Calculated properties

ordered PbCd$_{3}$Se$_{3.5}$S$_{0.5}$ [Cm, #8], using the Pb$_{2}$Sn$_{6}$Se$_{7}$S cell parameters; PBEsol; effective mass of electrons: 0.18 m₀
Mg$_{8}$TiSi$_{3}$Se$_{16}$ [Pm, #6]; SOGGA; effective mass of electrons: 2.25 m₀
Ti$_{3}$Pt$_{2}$NiSi$_{3}$ [Cc, #9]; r²SCAN (remark: doubtful); effective mass of electrons: 1.49 m₀
Cs$_{2}$CaSnO$_{4}$ [P2/m, #10]; TM; effective mass of electrons: 0.32 m₀
Hf2GeSiO8 [P2/m]; MS1; effective mass of electrons: 0.45 m₀
K$_{3}$AsP$_{2}$ [C2/c, #15], under uniaxial strain of +0.8% in the [100] direction; HSE06; effective mass of electrons: 2.11 m₀
GeClBr [C2/m], at 6 GPa; GAM; effective mass of electrons: 0.42 m₀
ordered RbTe$_{0.5}$Se$_{0.5}$S$_{2}$ [P1, #1], under uniaxial strain of +2.4% in the [001] direction; PBEsol; effective mass of electrons: 0.86 m₀
Mg3CdF8 [Cmmm], -1.5% biaxial strain in the (100) plane; PBEsol; effective mass of electrons: 0.56 m₀
C$_{16}$H$_{16}$N$_{2}$Te$_{4}$ [P$\bar{1}$, #2]; r2SCAN+D3(BJ) (remark: doubtful); effective mass of electrons: 2.79 m₀
Lu2S3 [R-3m]; rev-vdW-DF2; effective mass of electrons: 0.54 m₀
ordered In$_{0.75}$Al$_{0.25}$P$_{0.75}$As$_{0.25}$ [P3m1, #156], -0.75% equibiaxial strain in (0001); r2SCAN+D4; effective mass of electrons: 0.11 m₀
Ca$_{2}$MnI$_{6}$ [P$\bar{3}$1m, #162]; r2SCAN+rVV10 (remark: doubtful); effective mass of electrons: 1.78 m₀
lead(II) pyrophosphate [C2/m, #12]; mTASK; effective mass of electrons: 0.73 m₀
C$_{2}$H$_{4}$N$_{4}$ [P2$_{1}$/c, #14], at p = 1.5 GPa; optB88-vdW (remark: doubtful); effective mass of electrons: 1.33 m₀
sulfur(IV) oxide [Aea2, #41]; r2SCAN+D3(BJ); effective mass of electrons: 2.41 m₀
Y$_{5}$AgSe$_{8}$ [I$\bar{4}$, #82]; PBEsol; effective mass of electrons: 0.72 m₀
LiRhSi2O6 [R3]; HSE06; effective mass of electrons: 2.33 m₀
Sr2ScIn3O8 [R-3m], on the lattice of Sr2In3GaO8; HSE06; effective mass of electrons: 0.34 m₀
CaMnTeSO8 [P3m1], on the lattice of CaMgTeSO8; r²SCAN; effective mass of electrons: 0.53 m₀
Al$_{3}$GaNPAs$_{2}$ [Cm, #8]; MGGAC; effective mass of electrons: 0.26 m₀
Pb$_{2}$GeBr$_{6}$ [R$\bar{3}$m, #166]; rev-vdW-DF2; effective mass of electrons: 0.51 m₀
CsCl-type strontium sulphide, at p = 1.5 GPa; HSE06; effective mass of electrons: 0.35 m₀
MgAg$_{2}$GeSe$_{4}$ [P1, #1]; r²SCAN; effective mass of electrons: 0.11 m₀
C$_{4}$H$_{4}$GaI$_{3}$N$_{2}$ [P$\bar{1}$, #2], +0.8% equibiaxial strain in (001); LDA; effective mass of electrons: 4.96 m₀
Ga$_{2}$TeSe$_{4}$ [I4/m, #87], under uniaxial strain of +2% in the [001] direction; HSE06; effective mass of electrons: 0.24 m₀
Pb$_{2}$ZrSnO$_{6}$ [Pmm2, #25]; PBEsol; effective mass of electrons: 0.35 m₀
Pb$_{2}$LiCuS$_{2}$F$_{2}$ [P$\bar{4}$m2, #115], -1.2% equibiaxial strain in (001); r²SCAN; effective mass of electrons: 0.41 m₀
rhombohedral Lu$_{6}$MoO$_{12}$; r²SCAN (remark: doubtful); effective mass of electrons: 4.54 m₀
Ba2ZrSnO6 [P4/mmm]; PBEsol; effective mass of electrons: 0.31 m₀
Mg$_{2}$Y$_{2}$O$_{5}$ [P6$_{3}$/mmc, #194]; HSE06; effective mass of electrons: 0.44 m₀
ordered Ga$_{0.2}$Al$_{0.8}$P$_{0.8}$As$_{0.2}$ [R3m, #160], sheared by +2.4% between the [0001] and [11$\bar{2}$0] axes; HSE06; effective mass of electrons: 0.33 m₀